DFT results

compound	symmetry	system	method	remark	result
Al3PAs2	P63mc	-	GGA-PBEsol	without LO-TO splitting	top zone-centre optical mode 447 cm-1
CrPdPt2	P4/mmm	-	r2SCAN meta-GGA	-	calculated E$_{gap}$ 0.00 eV
Cu$_6$Zn$_5$Ge	P2/m, no. 10	(001)-oriented surface, 19.1 Å film	GGA-PBEsol	-	E$_{surf}$ 1.25 J/m²
RbSrSb	P4/nmm	(100) surface, 14.0 Å film	DFT-LDA	-	calculated E$_{gap}$ 0.66 eV
CaZn$_2$Sb$_2$	Amm2, no. 38	substitutional tin on the antimony site (SnSb) (8-fold site), 1 in 12	GGA-PBEsol	-	electronic DOS in a window of about ±0.4 eV centered on the Fermi energy 0.193 states/eV per atom
CaRuPb$_2$O$_6$	P2$_1$/c, no. 14	neutral oxygen-site vacancy (VO) (site 1 of 3), 40-atom cell, from the pure elements	r2SCAN meta-GGA	doubtful: it includes the strain energy of another functional's geometry	defect formation energy 2.34 eV
Sc10Sn3Sb3	P31m	Al substituting for Sb, 1 in 9	r²SCAN+D3(BJ)	-	electronic DOS in a window of about ±0.4 eV centered on the Fermi energy 0.721 states/eV per atom
Ca3La4	I4/mmm	-	BLYP	-	electronic DOS in a window of about ±0.2 eV centered on the Fermi energy 1.315 states/eV per atom